{"formula": "tetragonal Zr3SrCa2O9", "sg": "P4/mmm", "xc": "HSE06", "calculated band gap [eV]": 4.84}